We ran r²SCAN+rVV10 on monoclinic NdPO₄(001) with a rhombohedral Ge₄As₂Te₇(0001) overlayer and found that its interface dipole is -0.34 eV.